intermetallic ZrMn6Sn6 (P6/mmm, No. 191) | r2SCAN meta-GGA | net magnetization 0.00 μB/atom
Mg2FeO2(BO3) (Pbam) | r2SCAN+U | net magnetization 0.00 μB/atom